1. bare β-Mo2N(001), ordered monolayer of the amine C18H39N (R-NH2 → RNH2*, R = octadecyl): r2SCAN+rVV10 on rev-vdW-DF2 geometries (remark: this kind of calculation missed its lab check; r2SCAN+rVV10's magnetism here may be an artefact) preferred areal density based on per-molecule energy (3.69 versus 5.54) 3.69 molecules/nm²
2. cubic iridium [Fm-3m], random substitution of iridium by copper, 12.0 defects per 100 lattice sites: r2SCAN on PBEsol geometries approximate Ir share of the projected DOS at the Fermi level 93 %, approximate Cu share of the projected DOS at the Fermi level 7 %
3. gaseous Sb(NHMe)3, name: tris(methylamido)antimony: B2GP-PLYP-D3(BJ)//ωB97X-D3(BJ) (remark: not checked against measurements) IP_vert 8.07 eV, adiabatic IP 7.51 eV
4. B-niobium pentoxide [C2/c], molybdenum interstitial (Mo_i): DD-RSH-CAM (remark: a lower state may be missing; less sure for a partly filled d or f shell; this method missed its lab check) (+3/+1) transition level below the conduction band 0.97 eV, donor ionization energy (+1/0) 0.60 eV
5. hydroxylated monoclinic HfO2(001), with 7.6 bridging OH per nm², C atom (in C9H21O3Ti; bonded to H, O and 2 C; one of 3 alike) of the adsorbed product of the step O-H* + Ti(OiPr)4 → O-Ti(OiPr)3* + iPrOH, coverage 0.95 per nm²: r2SCAN+rVV10 (remark: the product may have lower forms) bond length d(C-H) 1.10 Å, bond length d(C-O) 1.41 Å, carbon–carbon bond length 1.52 Å, vertical position with respect to the top non-H surface atom prior to adsorption 2.8 Å
6. H_O in a-InGaO (In:Ga = 2:1), Fermi level at the conduction band minimum (CBM), statistics over 18 possible electron trap sites: hybrid DFT (HSE06) (remark: a learned potential made the glass; not checked against measurements) fraction of sites with thermodynamically stable charge state +1 100 %
7. tetragonal titanium dioxide [P42/mnm], rutile structure, uniaxial tensile stress along [001]: DFT (r2SCAN) (remark: past the first instability in r2SCAN) bond distance r_Ti–O (bond with the largest elongation, ε_tensile = 1%) 1.955 Å, bond distance r_Ti–O (bond with the largest elongation, ε_tensile = 2.5%) 1.967 Å, bond distance r_Ti–O (bond with the largest elongation, ε_tensile = 5%) 1.989 Å, bond distance r_Ti–O (bond with the largest elongation, ε_tensile = 7.5%) 2.012 Å, bond distance r_Ti–O (bond with the largest elongation, ε_tensile = 10%) 2.036 Å, bond distance r_Ti–O (bond with the largest elongation, ε_tensile = 12.5%) 2.061 Å
8. baddeleyite (zirconia), gallium–nitrogen complex (Ga_Zr–N_O), charge -1, spin 1/2, on the O site with 3 Zr at a mean 2.09 Å, about C1 symmetry, nucleus: Zr with 6 O at 2.05 to 2.30 Å and 1 N at 2.21 Å, 2.21 Å from the atom with the most spin: hybrid DFT (HSE06) (remark: this charge is never the stable one; the isotropic part is numerically unsure by about 3 MHz; the isotropic part lacks core polarization) ⁹¹Zr principal hyperfine coupling constant of smallest magnitude 12.5 MHz, intermediate-magnitude principal value of the ⁹¹Zr hyperfine tensor 13.4 MHz, ⁹¹Zr principal hyperfine coupling constant of largest magnitude 14.7 MHz